Formula, System, Method, Remark, O K-edge XAS peak cross-section (1st of 2 peaks) [Mb], O K-edge XAS peak cross-section (peak 2 of 2) [Mb]
amorphous InGaZnO4 (cooled at 270 K/ps), "O atom (neighbours Ga at 1.81 Å (which has 4 O), Ga at 1.82 Å (4 O), Zn at 2.00 Å (4 O); 2.37 Å from the defect) at an O vacancy (charge +2; the missing O was bonded to 1 In, 1 Ga and 1 Zn; nearest metals Zn at 2.0 Å, In at 2.3 Å, Ga at 2.5 Å, Zn at 3.1 Å and In at 3.3 Å), 1 eV broadening, energy scale calibrated to ZnO's measured peak", r²SCAN with a full core hole, not checked against measurements; a learned potential made the glass, 1.40, 0.64